Calculated properties

| Crystal | Case | Method | Shortest bond length Ta-Ta [Å] | Longest bond length Ta-Ta [Å] | Bond length Ta-O (to the adsorbate) [Å] |
|---|---|---|---|---|---|
| bare Ta(110) | surface Ta atom (bonded to 10 Ta, and to O of the adsorbate; 0.2 Å above the adsorbate-free surface's top heavy atom; one of 2 alike) beside intact adsorbed acetylacetone (enol), coverage 0.81 per nm² | r²SCAN+rVV10 | 2.76 | 3.51 | 2.18 |